Computed values

When an O atom (bonded to 1 Ga and 2 Zn; 2.78 Å from the defect) at interstitial H (charge -1; as H on metal; nearest metals Zn at 1.7 Å, In at 2.0 Å, Ga at 2.4 Å, Zn at 3.0 Å and Ga at 3.1 Å) in amorphous InGaZnO4 cooled from the melt at 3 K/ps is calculated with DFT (r2SCAN) (remark: not checked against measurements; a learned potential made the glass; usually not the lowest form at this charge; without the cell's charged background, about 0.2 eV higher per unit of positive charge; with the core hole its sign may differ), the O 1s binding energy shift in the initial-state approximation, relative to the O mean in the pristine film is -0.46 eV and the O 1s binding energy shift in the initial-state approximation, relative to the same atom without the defect is -0.11 eV.